Simulation summary

According to ωB97X-D3(BJ), the transition state of the gas-phase reaction Ru(cyclo[CHCHCHCHN])(EtCp) + C6H5OH → Ru(OC6H5)(cyclo[CHCHCHCHN]) + EtCpH (singlet path; second reactant: a molecular model of a phenolic hydroxyl; surface modeled: an oxidised carbon mask, or a resist; EtCpH: 1-ethylcyclopentadiene) has a magnitude of the imaginary wavenumber of 1262 cm⁻¹ and a total Hirshfeld charge of the reactant 1 fragment of 0.13 e. At the ωB97X-D3(BJ) level, the gas-phase TS for protolytic formation of SnH₂Cl₂ from SnHCl₃ and H₂ with release of HCl (singlet-state reaction) shows a magnitude of the imaginary wavenumber of 1141 cm⁻¹, a Sn–H distance for the extra bond between the two reactants of 2.09 Å, a MBO of the extra Sn–H bond between the two reactants of 0.17 and a total Hirshfeld charge of the reactant 1 fragment of -0.06 e.